DFT results

Task: estimate the transition-state theory on r2SCAN+rVV10 (no better than guessing on published processes) result for the initial uptake of MoCl5 with no inhibitor on surface pair a-Si₃N₄ (NH₂ at 4.3 nm⁻², NH at 4.3 nm⁻²) versus a-SiO₂ (OH at 4.1 nm⁻²) (P_prec = 10 Pa) (remark: this method missed its lab check on sticking probabilities; first steps on ideal surfaces, not a film's selectivity; one patch of a glass that a learned potential made; the slab has a lower form; this approach missed its lab check on selectivity; uptake on Si3N4 may be too high; uptake on SiO2 may be too low).
Answer: log10 of the Si₃N₄/SiO₂ uptake rate ratio at 250 °C 1.0, log10 of the Si₃N₄/SiO₂ uptake rate ratio at 400 °C 1.7 and log10 of the Si₃N₄/SiO₂ uptake rate ratio at 550 °C 1.7